Formula  Space group  Case  Functional  Remark  Change in work of separation per Ta solute atom vs. the undoped crystal, without surface relaxation [eV]  Ideal cleavage strength (rigid separation, estimated at the opening where the r2SCAN stress peaks) [GPa]  Relative change in peak traction compared with the pure crystal, estimated at the r2SCAN peak opening [%]
Cu (copper)  Fm-3m, #225  cleavage fracture on a (100) plane decorated with Ta_Cu substitutional defects, Ta coverage 3.92 atoms nm⁻² or 1 per 4 primitive 1×1 cells, no net cell charge, cleavage through a 1.79 Å interlayer gap  PBEsol on rescaled r2SCAN geometries  not checked against measurements  0.69  26.8  7.6